Within RPBE//r²SCAN+rVV10, the etch step (*O)3Si(OH) + HF(g) + NH3(g) → (*O)2SiF(OH) + *OH + NH3(g) (HF breaking the Si-O back bond, with NH3 as the proton's relay) on amorphous SiO2 with 1.4 free OH per nm² (at the Si that starts bonded to O at 1.62, O at 1.64, O at 1.64 and O at 1.66 Å, whose 1.66 Å bond breaks, 1.45 nm² cell) (remark: not checked against measurements; one patch of a glass that a learned potential made; one site of one small amorphous model; the surface is metastable, as it has a lower form) is found to have a co-adsorption energy of both molecules before reaction (negative if bound) of -1.15 eV, a reaction energy (from the separated reactants to the separated products) of -1.61 eV, a reaction energy (from the separated reactants to the separated products, at the best site found) of -1.67 eV, a reaction energy (from the separated reactants to the adsorbed products, before desorption) of -2.02 eV and a desorption energy of the gaseous product of 0.41 eV.